TeSO₆ (R3̄, #148), at 4.5 GPa; PBEsol; ε(0) 19.7